Q: What does mBEEF give for the barium strontium rhodium germanide BaSrRhGe (R3m)?
A: The near-Fermi-level density of states (DOS, window half-width ≈ 0.2 eV) is 0.985 states/eV per atom.

Task: estimate the r2SCAN meta-GGA result for the (11-20) surface of tantalum iron boride TaFeB4 (P6/mmm) (d_slab = 9.3 Å) (remark: doubtful: the cells may be in different spin or electronic states, so their differences needn't come from the stated change).
Answer: near-Fermi-level density of states (DOS, window half-width ≈ 0.2 eV) 0.463 states/eV per atom

Q: What does r2SCAN meta-GGA give for the (100) surface of magnesium ruthenium germanide MgRu2Ge2 (I4/mmm) (d_slab = 8.4 Å)?
A: The near-Fermi-level density of states (DOS, window half-width ≈ 0.2 eV) is 0.467 states/eV per atom.

Task: estimate the r2SCAN meta-GGA result for a (001) thin film of intermetallic Pt2Cu (thickness: approx. 11 Å).
Answer: near-Fermi-level density of states (DOS, window half-width ≈ 0.2 eV) 1.332 states/eV per atom

Q: What does LDA+SOC give for the titanium telluride Ti2Te (I4/mmm)?
A: The near-Fermi-level density of states (DOS, window half-width ≈ 0.2 eV) is 0.802 states/eV per atom and the Fermi velocity averaged over the Fermi surface is 3.596 10⁵ m/s.

Q: What does r2SCAN+SOC give for the (110) surface of hafnium vanadium carbide Hf2VC3 (I4/mmm) (d_slab = 4.5 Å)?
A: The near-Fermi-level density of states (DOS, window half-width ≈ 0.2 eV) is 0.351 states/eV per atom.

Q: What does HSE12 give for the (001) surface of PdTeI (P42/mmc) (8.4 Å film)?
A: The near-Fermi-level density of states (DOS, window half-width ≈ 0.2 eV) is 0.329 states/eV per atom.

Q: What does r2SCAN meta-GGA give for a (11-20) thin film of lanthanum yttrium copper silicide LaYCu2Si2 (roughly 8 angstroms thick, using the ordered phase's crystallographic axes, outermost copper atoms replaced by silver)?
A: The near-Fermi-level density of states (DOS, window half-width ≈ 0.2 eV) is 0.319 states/eV per atom.

Task: estimate the BLYP result for MoGeO2(11-20) surface (R-3m) (d_slab = 5.6 Å).
Answer: near-Fermi-level density of states (DOS, window half-width ≈ 0.2 eV) 0.287 states/eV per atom

Task: estimate the r2SCAN meta-GGA result for U2SbAsSe2(010) surface (P21/m) (d_slab = 6.0 Å).
Answer: near-Fermi-level density of states (DOS, window half-width ≈ 0.2 eV) 0.535 states/eV per atom, DOS spin polarization near EF 94.33 % and maximum local spin moment 2.375 μB

Task: estimate the DFT-LDA result for the magnesium yttrium sulfide MgY2S3 (I4/mmm).
Answer: near-Fermi-level density of states (DOS, window half-width ≈ 0.2 eV) 0.276 states/eV per atom

Q: What does DFT-LDA give for a (010) thin film of yttrium iridium germanide Y2IrGe (roughly 8 angstroms thick, using the ordered phase's crystallographic axes)?
A: The near-Fermi-level density of states (DOS, window half-width ≈ 0.2 eV) is 0.798 states/eV per atom.

Q: What does r2SCAN meta-GGA give for intermetallic CoAgCu4 (P4mm)?
A: The near-Fermi-level density of states (DOS, window half-width ≈ 0.2 eV) is 0.420 states/eV per atom, the DOS spin polarization near EF is -33.36 % and the maximum local spin moment is 1.936 μB.

Task: estimate the r2SCAN meta-GGA result for a (10-10) thin film of molybdenum vanadium carbide MoVC2 (ca. 10 Å thick, outermost carbon exchanged for boron).
Answer: near-Fermi-level density of states (DOS, window half-width ≈ 0.2 eV) 0.656 states/eV per atom

Task: estimate the DFT (PBEsol) result for a (001) thin film of intermetallic Ni4Au2Sn7 (roughly 8 angstroms thick, using the ordered phase's crystallographic axes, outermost tin atoms replaced by indium).
Answer: near-Fermi-level density of states (DOS, window half-width ≈ 0.2 eV) 0.628 states/eV per atom

Q: What does optB88-vdW give for intermetallic Ca2Cu2Ga (C2/c)?
A: The near-Fermi-level density of states (DOS, window half-width ≈ 0.2 eV) is 0.586 states/eV per atom.

Task: estimate the r2SCAN+SOC result for Y2RhSn (P21/m).
Answer: near-Fermi-level density of states (DOS, window half-width ≈ 0.2 eV) 0.444 states/eV per atom

Q: What does DFT (PBEsol) give for the (10-10) surface of Sc4RhPd2Au (R-3m) (5.3 Å film)?
A: The near-Fermi-level density of states (DOS, window half-width ≈ 0.2 eV) is 0.743 states/eV per atom.

Q: What does DFT (PBEsol) give for the (110) surface of NbNiCuAl (F-43m) (6.3 Å film)?
A: The near-Fermi-level density of states (DOS, window half-width ≈ 0.2 eV) is 0.706 states/eV per atom.

Task: estimate the r2SCAN+SOC result for the (010) surface of Sr2AgAl (P21/m) (7.0 Å film).
Answer: near-Fermi-level density of states (DOS, window half-width ≈ 0.2 eV) 0.664 states/eV per atom

Task: estimate the DFT (PBEsol) result for intermetallic Ir3Zn(100) surface (Imm2) (d_slab = 5.4 Å).
Answer: near-Fermi-level density of states (DOS, window half-width ≈ 0.2 eV) 1.145 states/eV per atom

Q: What does OFR2 give for BaPdP (I41md)?
A: The near-Fermi-level density of states (DOS, window half-width ≈ 0.2 eV) is 0.600 states/eV per atom.

Q: What does DFT-LDA give for a (001) thin film of zirconium tantalum silicide ZrTaSi (roughly 7 angstroms thick, using the ordered phase's crystallographic axes)?
A: The near-Fermi-level density of states (DOS, window half-width ≈ 0.2 eV) is 0.677 states/eV per atom.

Q: What does r2SCAN meta-GGA give for the rhodium platinum germanide RhPt2Ge4 (C2/m)?
A: The near-Fermi-level density of states (DOS, window half-width ≈ 0.2 eV) is 0.235 states/eV per atom.